formula, symmetry, functional, calculated energy band gap [eV]
Al3Ti5, #69, DFT (PBEsol), 0.00